Computed values

Crystal & System & Functional & Remark & Shortest adsorbate–surface C–Ir distance [Å] \\
\hline
HCHO on θ = 0.25 ML O (fcc hollows, 2×2) on Ir(111) & 0.98 intact molecules per nm² & rev-vdW-DF2 & at best metastable, as a reacted form is lower in r2SCAN+rVV10 & 2.10 \\